DFT results

[HSE06] TaMo2C, (11-20)-oriented film, ~8 Å thick, indexed on the ordered crystal's axes, outermost Mo replaced by V (remark: doubtful): work function = 3.64 eV
[optPBE-vdW] trigonal Hf3Ti2W3C4 in P3m1, neutral Hf vacancy (V_{Hf}) (site 2 of 3), 48-site supercell (remark: doubtful: the cells may differ in a second way, such as a distortion that only some of them made, so their differences needn't come from the stated change): N(E) within ~0.4 eV of E_F = 0.754 states/eV per atom